Simulation summary

Task: estimate the HSE06//r2SCAN+rVV10 result for hydroxylated monoclinic HfO<sub>2</sub>(-111) at 2.3 terminal and 2.3 bridging OH per 100 Å², after adsorbing 6.1 HCl per 100 Å² (1.31 nm² slab cell).
Answer: vacuum level shift relative to the unmodified surface, referenced to the electrostatic potential deep in the slab 1.34 eV